Computed values

* CdPt3O6 in Cmmm, (021) surface: r2SCAN (remark: on (021), with the saddle 1.11 eV below the gas) barrier to splitting gaseous H2O in the try's functional 0.00 eV
* Ga12 O17(100) surface in C2/m: r2SCAN (remark: on (100), with the saddle 0.65 eV below the gas) barrier to splitting gaseous H2O in the try's functional 0.00 eV